DFT results

| compound | symmetry | method | result |
|---|---|---|---|
| Sc3Ag | Immm | r2SCAN meta-GGA | mean Bader charge (Ag) -2.28 e |
| Ag2TeS | C2 | r2SCAN meta-GGA | mean Bader charge (Ag) 0.34 e; mean Bader charge (Te) -0.05 e; mean Bader charge (S) -0.64 e |
| Ni6Pd2N | Fm-3m | r2SCAN meta-GGA | mean Bader charge (Ni) 0.32 e; mean Bader charge (Pd) -0.38 e; mean Bader charge (N) -1.15 e |
| Pt5AlSi | P4/mmm | r2SCAN meta-GGA | mean Bader charge (Pt) -0.76 e; mean Bader charge (Al) 2.18 e; mean Bader charge (Si) 1.60 e |
| melilite-type Eu2Be2SiO7 | - | r2SCAN meta-GGA | mean Bader charge (Eu) 2.14 e; mean Bader charge (Be) 1.76 e; mean Bader charge (Si) 3.32 e; mean Bader charge (O) -1.59 e |
| Ca2Au4Al3Ge | P-4m2 | r2SCAN meta-GGA | mean Bader charge (Ca) 1.45 e; mean Bader charge (Au) -1.96 e; mean Bader charge (Al) 1.66 e; mean Bader charge (Ge) 0.00 e |
| Ba3Pd2 | R-3 | r2SCAN meta-GGA | mean Bader charge (Ba) 0.98 e; mean Bader charge (Pd) -1.46 e |
| YMoN3 | P2_1/m | r2SCAN meta-GGA | mean Bader charge (Y) 2.13 e; mean Bader charge (Mo) 2.34 e; mean Bader charge (N) -1.49 e |
| Zr2Ru5SiB2 | P4/mbm | r2SCAN meta-GGA | mean Bader charge (Zr) 1.69 e; mean Bader charge (Ru) -0.59 e; mean Bader charge (Si) 0.33 e; mean Bader charge (B) -0.37 e |
| LiInS2 | Pna21 | r2SCAN meta-GGA | mean Bader charge (Li) 0.89 e; mean Bader charge (In) 1.36 e; mean Bader charge (S) -1.12 e |
| In5Te | Cmmm | r2SCAN meta-GGA | mean Bader charge (In) 0.14 e; mean Bader charge (Te) -0.72 e |
| Rb2CuAlP2 | Ibam | r2SCAN+rVV10 | mean Bader charge (Rb) 0.71 e; mean Bader charge (Cu) 0.24 e; mean Bader charge (Al) 2.14 e; mean Bader charge (P) -1.90 e |